Simulation summary

Crystal	Space group	System	Method	Enthalpy of formation [eV/atom]
ScTi4Co3Pd12	P4mm	-	r2SCAN	-0.59
AuSn5Ge	P1	treated as non-magnetic	r2SCAN	-0.01
MoGeBi	P4/nmm	-	r2SCAN+rVV10	0.19
Y4Co19Ir	Cmmm	-	r2SCAN	-0.12